Calculated properties

We ran r2SCAN + defect scattering theory on v$_{Ta}$ in TaSi$_2$ (tantalum disilicide) [P6$_2$22, No. 180] (remark: not checked against measurements) and found that its direction-averaged residual resistivity per atomic percent in the dilute limit is 68.9 μΩ cm per at.%, its specific residual resistivity along the a axis (dilute limit) is 86.3 μΩ cm per at.% and its c-axis residual resistivity per atomic percent in the dilute limit is 34.1 μΩ cm per at.%.
When H on Se's site in cristobalite-like GeSe2 [I-42d] is calculated with DD-RSH-CAM (remark: a charge may not be stable; this method missed its lab check on levels), the PL band width W(300 K) for electron capture by the 0 state is 0.42 eV.
When the gas-phase reaction SiH3(SiMe3) → SiH2 + SiHMe3 is calculated with transition-state theory on ωB97M(2)//ωB97M-V (remark: not checked against measurements; the saddle lies below the separated products), the log10 k$_{uni}$ (s⁻¹) in the high-pressure limit at 200 °C is -6.4, the log10 k$_{uni}$ (s⁻¹) in the high-pressure limit at 300 °C is -2.3 and the log10 k$_{uni}$ (s⁻¹) in the high-pressure limit at 400 °C is 0.6.
We ran HSE06 on r2SCAN geometries on a Ga atom (bonded to 4 O; 3.73 Å from the defect) at an O vacancy holding one H (charge -1; as H on metal; the missing O was bonded to 2 Ga and 2 Zn; nearest metals Ga at 1.5 Å, Ga at 1.6 Å, Zn at 1.9 Å, Zn at 2.4 Å and Zn at 2.9 Å) in amorphous Ga-Zn-O with Ga:Zn = 1:1 (remark: such values missed their lab check; a learned potential made the glass; metals trap two of the electrons, and in HSE06 such forms are almost never as stable as charge +1) and found that its ⁷¹Ga quadrupolar coupling constant C_Q is 23.3 MHz.
When an O atom (bonded to 2 In and 1 Ga; 3.03 Å from the defect) at interstitial H (charge -1; as H on metal; nearest metals In at 1.7 Å, Ga at 2.4 Å, In at 2.6 Å, In at 3.1 Å and In at 3.2 Å) in InGaZnO$_4$ with an amorphous structure is calculated with LAK on r2SCAN geometries (remark: such values missed their lab check; a learned potential made the glass; usually not the lowest form at this charge), the ¹⁷O QCC (C_Q) is 3.02 MHz.
We ran r2SCAN+rVV10 on the etch step (*Ge)SiCl3 + HCl(g) → *GeH + SiCl4(g) (HCl breaking the last Si-Ge back bond; once the site has reacted with 2 Cl2; Ge in place of two of the site's Si neighbours) on Si(100)-(2×1), with one Cl on each dimer atom (1.18 nm² cell) (remark: not checked against measurements; includes the strain of a crowded layer) and found that its adsorption energy E$_{ads}$ prior to reaction, with negative values for exothermic adsorption is -0.21 eV.
When Cl$_{N}$ in wurtzite gallium mononitride [P6$_3$mc, No. 186] (charge +2, atom: N with 4 Ga at 1.89 to 1.97 Å, 3.3 Å from the defect) is calculated with r2SCAN, the QTAIM atomic charge of N in the ground state is -1.60 e and the defect-induced change in the Bader charge on nitrogen is 0.01 e.
When V_Si at the Hf/Si-terminated C49 HfSi$_2$(001) surface (ideal bulk-truncated surface) is calculated with PBEsol + transition-state theory with r2SCAN vibrations (remark: the same calculation in r2SCAN missed its lab check on pure metals' adatoms; this ideal face wouldn't be stable in equilibrium), the base-10 logarithm of the defect diffusion coefficient (cm²/s) parallel to [100] at 300 °C is -10.7, the common logarithm of the surface mass-transport product δD (cm³/s) for diffusion along [100] in stoichiometric material at 100 °C is -37.7, the common logarithm of the surface mass-transport product δD (cm³/s) for diffusion along [100] in stoichiometric material at 300 °C is -28.0 and the common logarithm of the surface mass-transport product δD (cm³/s) for diffusion along [100] in stoichiometric material at 400 °C is -25.3.